formula, symmetry, functional, absorptive part of the interband relative permittivity at 0.5 eV, absorptive part of the interband relative permittivity at 0.75 eV, absorptive part of the interband relative permittivity at 1 eV, absorptive part of the interband relative permittivity at 1.25 eV, absorptive part of the interband relative permittivity at 1.5 eV, absorptive part of the interband relative permittivity at 2 eV
Ba3In8Sn3, Immm, r²SCAN, 106, 70, 42, 34, 32, 24
LaMg2Au2Ge2, R-3m, r²SCAN, 11, 11, 13, 16, 20, 18